First-principles data

crystal; space group; case; functional; remark; result
indium zinc oxide (amorphous, 1 In per 1 Zn); -; "O atom (bonded to 4 In; 2.46 Å from the defect) at an O vacancy with one H 3.4 Å away (charge -1; as H on metal; the missing O was bonded to 3 In and 1 Zn; the metals nearest to the vacant site are Zn at 1.6 Å, In at 1.9 Å, In at 1.9 Å, In at 2.8 Å and In at 3.4 Å)"; r2SCAN; "not checked against measurements; a learned potential made the glass; it may ionize in a larger cell; metals trap two of the electrons, and in HSE06 such forms are almost never as stable as charge +1; without the cell's charged background, about 0.2 eV higher per unit of positive charge; with the core hole its sign may differ"; "initial-state ΔBE(O 1s) vs. the O mean in the defect-free film 0.13 eV; defect-induced initial-state shift in the O 1s binding energy of the same atom -0.12 eV"
the gas-phase ligand exchange BCl(CH2CH3)2 + Zn(C2H5)2 → B(CH2CH3)3 + Zn(C2H5)Cl; -; -; ωB97M-V//ωB97X-D3(BJ); not checked against measurements; ΔH‡(298 K) relative to separated reactants on the singlet surface 2.3 kJ/mol
gallium zinc oxide (amorphous, 5 Ga per 1 Zn); -; "14 non-hydroxyl O atoms (those within 4 Å of the defect) at interstitial H (charge -1; as a hydroxyl; nearest metals Zn at 2.5 Å, Ga at 2.5 Å, Ga at 2.6 Å, Ga at 2.6 Å and Ga at 2.8 Å)"; r2SCAN; "not checked against measurements; a learned potential made the glass; metals trap two of the electrons; without the cell's charged background, about 0.2 eV higher per unit of positive charge"; average initial-state O 1s BE shift vs. the same atoms in the defect-free cell -0.11 eV
regular Si atom (as a self-trapping site) near the interface of amorphous HfO2 on amorphous SiO2; -; site in the amorphous SiO₂ film, 2.9 Å off interface 1, CN = 4 (O); HISS; "one site in one model; shallow levels aren't counted"; charge state stable throughout the band gap of amorphous HfO₂ 0.00 e
β-Ga2O3; C2/m; Li on Ga's site next to interstitial H, charge 0, spin 1/2, on the Ga site with 4 O at a mean 1.84 Å, about C1 symmetry, nucleus: Ga with 6 O at 1.92 to 2.08 Å, 2.0 Å from the atom with the most spin; PBEsol on HSE06 geometries; -; net unpaired spin inside the atomic Voronoi polyhedron -0.005 electrons
H interstitial in amorphous In-Hf-Zn-O (In:Hf:Zn = 3:1:2); -; N = 145 atoms, sample 3, EF − E_CBM = 0, with respect to ½H₂; DD-PBE0; "a learned potential made the glass; the activation energy is too high, to judge by measurements on In-Ga-Zn oxides"; combined formation (lowest) and long-range migration energy, E_f + Eb, in the +1 charge state 0.65 eV
amorphous indium gallium zinc oxide with an atomic ratio of In:Ga:Zn = 1:3:6; -; O atom (bonded to 1 Ga and 3 Zn at 1.90 to 2.09 Å), non-defective cell, melt-quench realization 5; r2SCAN with semicore states; "such values missed their lab check; a learned potential made the glass; the sign means little, as η is near 1"; ¹⁷O quadrupole coupling constant (C_Q) 2.60 MHz
sapphire (alumina); -; complex of a F dopant on an O site and a Ca dopant on an Al site, charge +1, spin 1/2, about C1 symmetry, nucleus: Al with 6 O at 1.85 to 1.97 Å, 1.87 Å from the atom with the most spin; DD-PBE0 on HSE06 geometries; the isotropic part lacks core polarization; "isotropic hyperfine parameter a for ²⁷Al -12.3 MHz; ²⁷Al dipolar hyperfine coupling b (A∥ = a_iso + 2b) 0.75 MHz"
the reaction SiHCl3* → SiCl3* + H* on Si-terminated C54-TiSi2(111) precovered with 4.4 CH3CH(CH3)O per nm²; -; 1.36 nm² cell; rev-vdW-DF2; "this method missed its lab check on clean surfaces' barriers; the layer has a lower arrangement that the search missed; the barrier may be too high, as the path starts above the reactants' lowest state; the surface itself rearranges; counts from the reactant's rearranged layer; the top may be too high, as its layer is in a higher form than the reactant's; the search may have missed a lower arrangement of the layer; the barrier may be too low, as DFT didn't follow the whole path"; transition-state level on the energy profile, with the gas-phase reactant as zero 1.38 eV
gaseous Si(iPr)F3; -; name: trifluoro(isopropyl)silane; binary-encounter-Bethe (BEB) theory on Hartree-Fock orbitals with an ωB97M-V threshold; this method missed its lab check; total electron ionization (EI) cross-section maximum 12.2 Å²
MgZnO₂ (Pmc21) with 6.25% of the Zn sites occupied by W (1.3×10²¹ cm⁻³); -; ordered alloy, periodic array of neutral dopants, at the undoped r2SCAN lattice, site symmetry 1, no spin-orbit coupling; HSE06 on r2SCAN geometries; "not checked against measurements; another form is close in energy, and other methods may prefer it"; "theoretical mean energy of the lowest majority-spin W d level in the gap above the valence band edge 2.01 eV; theoretical bottom of the lowest majority-spin W d level in the gap (above the valence band edge) 2.01 eV; theoretical upper edge of the lowest majority-spin W d gap state, relative to the VBM 2.02 eV; occupation of the lowest majority-spin W d level in the band gap 100 %; share on W of the lowest majority-spin W d level in the gap 76 %"
gas-phase dissociative ionization e⁻ + IrCp(vtms) → Ir(vtms)⁺ (rearranged) + Cp + 2 e⁻; -; vtms: vinyltrimethylsilane; PBE0-D3(BJ)//ωB97X-D3(BJ); not checked against measurements; 0 K thermochemical limit for the reaction 10.10 eV